Simulation summary

We ran r2SCAN+rVV10 on rescaled rev-vdW-DF2 geometries on interstitial oxygen just below the copper (111) surface (9.9 O/nm² adlayer (5 per cell), weakest-bound atom placed in its most stable position at most 2.15 Å beneath the surface, all others adsorbed) (remark: the same calculation in rev-vdW-DF2 missed its lab check on pure metals; the layer reconstructs the surface, and other reconstructions may be lower; a host atom moved far off its site; metastable, as a structure with a displaced host atom lies lower; reference state: metastable, as a structure with a displaced host atom lies over 1 eV lower) and found that its E − E(O on surface) is -0.84 eV.
We ran rev-vdW-DF2 on SiH2I2* on Si-terminated tetragonal WSi2(112) precovered with 14.5 Si*/nm² (periodic surface cell of 1.24 square nanometres) (remark: the surface itself rearranges; the layer rearranges into a lower form than its reference; an adsorbed state may be short-lived; the search may have missed a lower arrangement of the layer) and found that its I-Si bond length of the adsorbed species is 2.46 Å and its Si-H bond length of the adsorbed species is 1.49 Å.